Simulation summary

amorphous InGaZnO4 of low density (4.75 g/cm³), In atom (neighbours O at 2.09, 2.09, 2.14, 2.16 and 2.52 Å; nearest metal Ga at 3.12 Å; 2.36 Å from the defect) at an O vacancy holding one H (charge 0; as H on metal; the missing O was bonded to 2 In and 1 Ga; nearest metals Ga at 1.8 Å, In at 2.2 Å, In at 2.4 Å, Ga at 3.3 Å and Zn at 3.3 Å)
functional: HSE06 on r2SCAN geometries
remark: not checked against measurements; a learned potential made the glass; it may ionize in a larger cell; this method's Ga and In couplings were 30 to 70% too small in two measured radicals; the isotropic part lacks core polarization; this form is never the stable one in HSE06
¹¹⁵In isotropic hyperfine coupling constant: 898 MHz
principal value of A(¹¹⁵In) with the smallest magnitude: 883 MHz
¹¹⁵In A-tensor principal value (middle by absolute value): 885 MHz
¹¹⁵In HFCC (largest-magnitude principal component): 926 MHz